SnGeSi₈ (R3m, no. 160) was studied in PET-MAD-S 1.6 (machine-learned potential), where its B0 equals 79 GPa.

CaB2GeO6 (R-3) was studied in optB88-vdW (remark: without LO-TO splitting), where its maximum zone-center phonon frequency (no LO-TO splitting) equals 1198 cm^-1.